Computed values

Task: estimate the HSE06 result for A15 Mo₃Ge.
Answer: enthalpy of formation -0.17 eV/atom
Experimentally, it has a formation enthalpy of -21 kJ/mol.

Q: What does r²SCAN give for NbBi₂CaO₆ (R3)?
A: The enthalpy of formation is -2.16 eV/atom.

Task: estimate the HSE06 result for NiCo₂MoSi₅ (Cm) (remark: doubtful: it includes the strain energy of another functional's geometry).
Answer: enthalpy of formation -0.28 eV/atom

Task: estimate the PET-OMat-S (machine-learned potential) result for MnIr₅Nb₂ (Amm2).
Answer: enthalpy of formation -0.52 eV/atom

Q: What does PBEsol+D3(BJ) give for ZnBaAsF (P4/nmm) (remark: doubtful: it includes the strain energy of another functional's geometry)?
A: The enthalpy of formation is -1.91 eV/atom.

Q: What does PET-OMAD-S (machine-learned potential) give for SnAg₂Ba₂Se₄S (Cm)?
A: The enthalpy of formation is -0.96 eV/atom.

Q: What does MACE-MPA-0 (machine-learned potential) give for Ba2ZrPdO6 (Fm-3m)?
A: The enthalpy of formation is -2.45 eV/atom.

Task: estimate the N12 result for ZrMo3S7Te (P3m1) (remark: doubtful: it includes the strain energy of another functional's geometry).
Answer: enthalpy of formation -0.83 eV/atom

Task: estimate the HSE06 result for GaIn₅As₂Sb₄ (Pm) (remark: doubtful: it includes the strain energy of another functional's geometry).
Answer: enthalpy of formation -0.02 eV/atom

Task: estimate the RPA@r2SCAN result for Ti₂YN₃ (I4/mmm).
Answer: enthalpy of formation -1.61 eV/atom

Task: estimate the r²SCAN result for MnMg₆As₂ (P3) (remark: doubtful).
Answer: enthalpy of formation -0.21 eV/atom

Q: What does r²SCAN give for LiAg₉ (Pmmm)?
A: The enthalpy of formation is -0.04 eV/atom.